{"formula": "GaNi3Zn2", "sg": "P4/mmm, #123", "xc": "r²SCAN", "DOS within ~0.2 eV of E_F [states/eV per atom]": 0.494}
{"formula": "NRe2", "sg": "P6_3/mmc, #194", "xc": "PBE", "DOS within ~0.2 eV of E_F [states/eV per atom]": 0.379}
{"formula": "InPbTe2", "case": "(110) film, about 13 Å thick ({100} on the underlying cubic axes), with Sr for the outermost Pb", "xc": "PBEsol", "remark": "doubtful", "DOS within ~0.2 eV of E_F [states/eV per atom]": 0.315}
{"formula": "CN2VW2(010) slab", "sg": "Amm2, #38", "case": "7.1 Å film", "xc": "r²SCAN+rVV10", "DOS within ~0.2 eV of E_F [states/eV per atom]": 0.504}
{"formula": "CoCu(11-20) slab", "sg": "P-6m2, #187", "case": "6.2 Å film", "xc": "PBE", "DOS within ~0.2 eV of E_F [states/eV per atom]": 1.099, "spin polarisation near the Fermi level [%]": -72.26, "maximum site-projected spin moment [Bohr magnetons]": 1.882}
{"formula": "Ta2W2TiC5", "sg": "I4/mmm", "case": "(110) surface, 6.6 Å film", "xc": "PBEsol", "DOS within ~0.2 eV of E_F [states/eV per atom]": 0.549}
{"formula": "3R-CS2Ta2", "case": "atomically thin sheet, 1 layer", "xc": "PBE", "DOS within ~0.2 eV of E_F [states/eV per atom]": 0.263}
{"formula": "HfSi2Ti(010) slab", "sg": "P2_1/m, #11", "case": "9.3 Å film", "xc": "r²SCAN", "DOS within ~0.2 eV of E_F [states/eV per atom]": 0.416}
{"formula": "CoFe4(001) slab", "sg": "I4/mmm, #139", "case": "21.1 Å film", "xc": "LDA", "DOS within ~0.2 eV of E_F [states/eV per atom]": 1.108, "spin polarisation near the Fermi level [%]": -16.68, "maximum site-projected spin moment [Bohr magnetons]": 2.767}
{"formula": "Si6Ta2W(001) slab", "sg": "C222, #21", "case": "19.6 Å film", "xc": "PBEsol", "DOS within ~0.2 eV of E_F [states/eV per atom]": 0.495}
{"formula": "Al2AuCoTl2(11-20) slab", "sg": "R-3m, #166", "case": "4.2 Å film", "xc": "PBEsol", "remark": "doubtful", "DOS within ~0.2 eV of E_F [states/eV per atom]": 0.792}
{"formula": "Pd4Se", "sg": "P-421c", "case": "(001) surface, 8.5 Å film", "xc": "r²SCAN", "DOS within ~0.2 eV of E_F [states/eV per atom]": 0.662}
{"formula": "As2BaCoNi(100) slab", "sg": "I-4m2, #119", "case": "5.9 Å film", "xc": "PBEsol", "DOS within ~0.2 eV of E_F [states/eV per atom]": 0.595}
{"formula": "WTiC2", "sg": "R-3m", "case": "(11-20) surface, 6.1 Å film", "xc": "r²SCAN", "DOS within ~0.2 eV of E_F [states/eV per atom]": 0.402}
{"formula": "Cu2Se2Tl(101) slab", "sg": "I4/mmm, #139", "case": "7.3 Å film", "xc": "PBEsol", "DOS within ~0.2 eV of E_F [states/eV per atom]": 0.396}
{"formula": "BInSb2(11-20) slab", "sg": "P3m1, #156", "case": "6.1 Å film", "xc": "LDA", "remark": "doubtful", "DOS within ~0.2 eV of E_F [states/eV per atom]": 0.162}
{"formula": "Ge2Si2TaTi(100) slab", "sg": "C2, #5", "case": "8.5 Å film", "xc": "PBEsol", "DOS within ~0.2 eV of E_F [states/eV per atom]": 0.587}
{"formula": "TaNbC2", "sg": "P-6m2", "xc": "PBE", "DOS within ~0.2 eV of E_F [states/eV per atom]": 0.394, "polycrystalline shear modulus in the Voigt-Reuss-Hill approximation [GPa]": 141.1, "E_VRH [GPa]": 367.4, "elastic constant C11 [GPa]": 572.4, "elastic constant C12 [GPa]": 184.6, "elastic constant C13 [GPa]": 169.0}
{"formula": "Ga6TiW(010) slab", "sg": "C2/m, #12", "case": "3.8 Å film", "xc": "r²SCAN", "DOS within ~0.2 eV of E_F [states/eV per atom]": 0.593}
{"formula": "AsCuNa(11-20) slab", "sg": "P6_3/mmc, #194", "case": "6.1 Å film", "xc": "PBE", "DOS within ~0.2 eV of E_F [states/eV per atom]": 1.207}
{"formula": "NiAs-type STi(10-10) slab", "case": "8.5 Å film", "xc": "PBE+rVV10L", "DOS within ~0.2 eV of E_F [states/eV per atom]": 1.216}
{"formula": "SiTi", "case": "film with its surfaces parallel to the (100) planes, about 11 Å thick", "xc": "PBEsol", "remark": "doubtful", "DOS within ~0.2 eV of E_F [states/eV per atom]": 0.638}
{"formula": "WC-type NbN", "sg": "P-6m2", "case": "(11-20) surface, 10.3 Å film", "xc": "optB88-vdW", "DOS within ~0.2 eV of E_F [states/eV per atom]": 0.472}
{"formula": "CdSnAs2", "sg": "R-3m", "case": "(11-20) surface, 7.9 Å film", "xc": "rSCAN", "DOS within ~0.2 eV of E_F [states/eV per atom]": 0.440}